Task: estimate the ωB97M-V//PBE0-D3(BJ) result for the gas-phase reaction Zr(OEt)4 + NH3 → Zr(NH2)(OEt)3 + EtOH (remark: not checked against measurements).
Answer: 298 K reaction enthalpy 78.4 kJ/mol, G(products) − G(reactants) at 298 K and 1 bar 66 kJ/mol, G(products) − G(reactants) at 500 K and 1 bar 54 kJ/mol and G(products) − G(reactants) at 700 K and 1 bar 42 kJ/mol

Task: estimate the CCSD(T)//PBE0-D3(BJ) result for the gas-phase reaction Pb(NEt2)2 → PbH(NEt2) + EtN=CHMe (remark: not checked against measurements).
Answer: 298 K reaction enthalpy 82.8 kJ/mol